orthorhombic Si2Ti (space group Cmcm), Si_{i} / r2SCAN meta-GGA (remark: not checked against measurements) / ΔVm along a 3.5 Å^3 / Vineyard prefactor for migration along a 4.0 THz / modulus of the transition state's imaginary vibrational frequency for the jump along the a axis 3.9 THz
orthorhombic Al3Ni5 (space group Cmmm), Ni_{i}, cell chosen so that a < b / r2SCAN meta-GGA (remark: not checked against measurements) / migration volume along b 0.7 Å^3 / Vineyard prefactor for migration along b 4.5 THz / magnitude of the imaginary frequency at the saddle point along b 3.0 THz
cubic Al3Zr (space group Pm-3m), V_{Al} / r2SCAN meta-GGA (remark: not checked against measurements) / migration volume ΔVm 2.8 Å^3 / Vineyard attempt frequency 4.2 THz / absolute value of the saddle-point imaginary phonon frequency 4.2 THz
orthorhombic Si2Zr (space group Cmcm), V_{Zr} / r2SCAN meta-GGA (remark: not checked against measurements; a lower path may exist) / ΔVm along a 10.5 Å^3 / Vineyard prefactor for migration along a 140 THz / modulus of the transition state's imaginary vibrational frequency for the jump along the a axis 3.3 THz
cubic Mo (space group Im-3m), Mo divacancy / r2SCAN meta-GGA (remark: not checked against measurements) / migration volume ΔVm 0.3 Å^3 / Vineyard attempt frequency 21 THz / absolute value of the saddle-point imaginary phonon frequency 2.5 THz
orthorhombic IrSi (space group Pnma), V_IrV_Si / r2SCAN meta-GGA (remark: not checked against measurements; the perfect crystal would probably distort at 0 K; a lower path may exist; the crystal distorts easily, so it may depend on the cell) / ΔVm along a -4.1 Å^3 / Vineyard prefactor for migration along a 58 THz / modulus of the transition state's imaginary vibrational frequency for the jump along the a axis 3.9 THz
RhSi (space group P213), Rh on Si's site paired with one Si vacancy / r2SCAN meta-GGA (remark: not checked against measurements) / migration volume ΔVm 0.4 Å^3 / Vineyard attempt frequency 13 THz / absolute value of the saddle-point imaginary phonon frequency 2.7 THz
cubic Al2Ca (space group Fd-3m), V_{Al} / r2SCAN meta-GGA (remark: not checked against measurements) / migration volume ΔVm 3.9 Å^3 / Vineyard attempt frequency 6.8 THz / absolute value of the saddle-point imaginary phonon frequency 3.8 THz
cubic AlPd (space group P2_13), Al_{i} / r2SCAN meta-GGA (remark: not checked against measurements; its lowest form is Al on Pd's site plus Pd interstitial) / migration volume ΔVm 0.7 Å^3 / Vineyard attempt frequency 0.62 THz / absolute value of the saddle-point imaginary phonon frequency 1.6 THz
cubic CoSi (space group P2_13), substitutional Si on the Co sublattice paired with a single Co vacancy / r2SCAN meta-GGA (remark: not checked against measurements) / migration volume ΔVm 5.5 Å^3 / Vineyard attempt frequency 29 THz / absolute value of the saddle-point imaginary phonon frequency 4.0 THz
hexagonal Pd2Si (space group P-62m), V_{Si} / r2SCAN meta-GGA (remark: not checked against measurements; the crystal distorts easily, so it may depend on the cell) / ΔVm (c axis) -1.0 Å^3 / magnitude of the imaginary frequency at the saddle point along c 0.6 THz
orthorhombic HfSi (space group Pnma), V_{Hf} / r2SCAN meta-GGA (remark: not checked against measurements) / migration volume along b 6.2 Å^3 / Vineyard prefactor for migration along b 18 THz / magnitude of the imaginary frequency at the saddle point along b 2.4 THz
YSi (space group Cmcm), interstitial Y / r2SCAN meta-GGA (remark: not checked against measurements) / ΔVm (c axis) 8.3 Å^3 / harmonic TST attempt frequency (Vineyard) for hops along c 9.3 THz / magnitude of the imaginary frequency at the saddle point along c 2.0 THz
tetragonal Si3W5 (space group I4/mcm), substitutional W on the Si sublattice paired with a single Si vacancy / r2SCAN meta-GGA (remark: not checked against measurements; a lower path may exist) / ΔVm (c axis) 8.3 Å^3 / harmonic TST attempt frequency (Vineyard) for hops along c 0.81 THz / magnitude of the imaginary frequency at the saddle point along c 6.7 THz
orthorhombic PdSi (space group Pnma), Si_{i} / r2SCAN meta-GGA (remark: not checked against measurements; its lowest form is Si on Pd's site plus Pd interstitial; a lower path may exist) / ΔVm along a 1.0 Å^3 / Vineyard prefactor for migration along a 35 THz / modulus of the transition state's imaginary vibrational frequency for the jump along the a axis 1.4 THz
cubic Al2Pt (space group Fm-3m), V_PtV_Al / r2SCAN meta-GGA (remark: not checked against measurements) / migration volume ΔVm -7.6 Å^3 / Vineyard attempt frequency 64 THz / absolute value of the saddle-point imaginary phonon frequency 1.0 THz